DFT results

compound & space group & observed & functional & result \\
\hline
Ba5Y8Mn4O21 & I4/m & - & r2SCAN & density 5.89 g/cm³; energy above competing phases 9 meV/atom; cohesive energy 6.25 eV/atom \\
CuIn$_2$PS$_2$ & I-4m2, tetragonal & - & r2SCAN & density 4.73 g/cm³; energy above competing phases 16 meV/atom; cohesive energy 3.53 eV/atom \\
ZnSiBi2 & I-42d & - & HSE06+D3 & density 7.29 g/cm³; energy above competing phases 253 meV/atom \\
Fe7Si2 & P-3m1 & - & r2SCAN & density 7.30 g/cm³; energy above competing phases -2 meV/atom; cohesive energy 4.87 eV/atom; states at Fermi level 0.50 per eV per atom \\
ordered CdTe$_{0.2}$S$_{0.8}$ & I-4m2, tetragonal & - & r2SCAN & density 5.00 g/cm³; energy above competing phases 24 meV/atom; cohesive energy 2.68 eV/atom \\
BaSrMo$_2$O$_6$ & Fm-3m, cubic & - & r2SCAN & density 6.54 g/cm³; energy above competing phases 5 meV/atom; cohesive energy 5.85 eV/atom; states at Fermi level 0.29 per eV per atom \\
silver phosphate & P-3m1, trigonal & Ag3PO4 (P-43n): density = 6.37 g/cm³ & r2SCAN & density 6.29 g/cm³; energy above competing phases 13 meV/atom; cohesive energy 4.14 eV/atom \\
Co$_3$Ga$_2$Ge$_2$ & Immm, orthorhombic & - & r2SCAN & density 8.43 g/cm³; energy above competing phases 57 meV/atom; cohesive energy 4.04 eV/atom; states at Fermi level 0.38 per eV per atom \\
cadmium polonide & F-43m, cubic & density = 7.2 g/cm³ (sphalerite) & r²SCAN+rVV10 & density 7.08 g/cm³; energy above competing phases -179 meV/atom; cohesive energy 2.19 eV/atom \\
Rb$_4$U$_3$O$_8$(AsO$_4$)$_2$ & P2$_1$/m, monoclinic & - & r²SCAN+rVV10 & density 5.74 g/cm³; energy above competing phases -22 meV/atom; cohesive energy 5.53 eV/atom \\
Ta5Mn4Ru & P4/mmm & - & r2SCAN & density 14.10 g/cm³; energy above competing phases 2 meV/atom; cohesive energy 6.09 eV/atom; states at Fermi level 0.28 per eV per atom \\
Ti$_2$NbC$_3$ & Immm, orthorhombic & - & r2SCAN & density 5.91 g/cm³; energy above competing phases -4 meV/atom; cohesive energy 7.34 eV/atom; states at Fermi level 0.27 per eV per atom \\
Hf3Ti2Ga3 & P63/mcm & - & r2SCAN & density 9.63 g/cm³; energy above competing phases -49 meV/atom; cohesive energy 5.18 eV/atom; states at Fermi level 0.55 per eV per atom \\
Rb$_2$In$_2$As$_2$O & P6$_3$/mmc, hexagonal & - & r²SCAN+rVV10 & density 4.99 g/cm³; energy above competing phases 77 meV/atom; cohesive energy 3.13 eV/atom \\
HgPo & Fm-3m & density = 11.1 g/cm³ (halite type) & r2SCAN & density 11.13 g/cm³; energy above competing phases 85 meV/atom; cohesive energy 1.30 eV/atom; states at Fermi level 0.63 per eV per atom \\
Th$_8$C$_7$ & Fm-3m, cubic & - & r2SCAN & density 10.53 g/cm³; cohesive energy 7.11 eV/atom; states at Fermi level 0.675 per eV per atom \\